Calculated properties

At the DFT-PBEsol level, Ni2CuIn (space group Pmmm) (remark: without LO-TO splitting) shows a highest Γ-point phonon frequency of 245 cm⁻¹.
According to optB88-vdW, TaVIr2O8 (space group Immm) has a DOS near EF (about ±0.4 eV) of 0.393 states/eV per atom, a DOS spin polarization near EF of 29.28 % and a largest local magnetic moment (spin contribution) of 1.064 Bohr magnetons.